Computed values

PtNiGe2 (platinum nickel germanide) in Pmc21, (010) slab, 17.9 Å film
functional: GGA-PBEsol
average nearest-neighbor distance ⟨dNN⟩: 2.391 angstrom
distance between the top and bottom atomic planes of the slab: 16.43 angstrom
minimum nearest-neighbour distance: 2.356 angstrom

Mg3Au in P-3c1, (0001) surface, 8.6 Å film
functional: GGA-PBE
average nearest-neighbor distance ⟨dNN⟩: 2.790 angstrom
distance between the top and bottom atomic planes of the slab: 7.103 angstrom
minimum nearest-neighbour distance: 2.776 angstrom